Sn2MgP2 (R-3m, rhombohedral)
functional: DFT-r2SCAN
formation energy: -0.25 eV/atom